Calculated properties

Rb2LaCeO4 in P2/m
functional: r²SCAN+U
electron effective mass at 8° from the c axis: 0.65 m_0
mn* at 8° to the bc-plane normal: 0.75 m_0
electron effective mass along b: 0.78 m_0

NaGaSiO4 in No. 173
functional: r2SCAN
electron eff. mass (ab plane): 0.46 m_0
electron m* (∥ c): 0.48 m_0

β-Be(OH)2
functional: r2SCAN
electron m* (∥ c): 0.53 m_0
electron effective mass along b: 0.55 m_0
a-axis electron effective mass: 0.55 m_0

C11H9Cl2NO5 in No. 2
functional: r²SCAN+rVV10
mn* at 8° to the bc-plane normal: 19 m_0

barium bismuth gallium oxide (BaBi2Ga2O7) in No. 5
functional: r2SCAN
electron effective mass along b: 0.63 m_0
a-axis electron effective mass: 0.73 m_0
electron effective mass perpendicular to the ab plane: 7.7 m_0

indium tin iodide (InSn2I5) in No. 140
functional: r²SCAN+rVV10
electron eff. mass (ab plane): 0.22 m_0

C18H10F6 in No. 2
functional: r²SCAN+rVV10
electron effective mass at 18° from [1−1−1]: 0.23 m_0
effective mass of electrons at an angle of 15° to the crystallographic b axis: 4.3 m_0
electron effective mass at 8° from [101]: 26 m_0

iron rhodium fluoride (FeRhF6) in No. 148
functional: r²SCAN+U
electron eff. mass (ab plane): 2.0 m_0
electron m* (∥ c): 1.6 m_0

Ca2VN3 in Cmce
functional: r2SCAN
a-axis electron effective mass: 0.41 m_0
electron m* (∥ c): 1.3 m_0
electron effective mass along b: 4.5 m_0

Ga2ZrBr4Cl2 in No. 12
functional: r²SCAN+rVV10
electron effective mass along b: 0.82 m_0
electron effective mass m* parallel to the reciprocal axis a*: 1.6 m_0
electron m* (∥ c): 5.1 m_0

potassium vanadium oxide (KV3O7) in No. 12
functional: r²SCAN+U
a-axis electron effective mass: 4.5 m_0
electron effective mass along b: 5.4 m_0

BaZnAsH in No. 156
functional: r2SCAN
electron eff. mass (ab plane): 0.14 m_0
electron m* (∥ c): 1.9 m_0